DFT results

We ran DFT-r2SCAN on the orthorhombic Mg₂AsN₃ (110) surface in Cmc2₁ (top layer N, then MgAsN, from the bulk band edges) and found that its electron affinity is 2.60 eV.
We ran DFT-HSE06 on the (11-1) surface of Cu2CdSiTeS3 in Cm (ending in half a plane of Cd over S, from the bulk band edges) and found that its electron affinity is 3.88 eV.
When the rhombohedral Zn₂FeAl₃O₈ (011̄2) surface in R3̄m (top layer a half-occupied layer of Al₂O₄, then Zn, from the bulk band edges) is calculated with DFT-HSE06, the electron affinity is 3.69 eV.
When the monoclinic NbS₄ (101̄) surface in C2/c (top layer S, then 2 S and S, from the bulk band edges) is calculated with r2SCAN+rVV10, the electron affinity is 3.81 eV.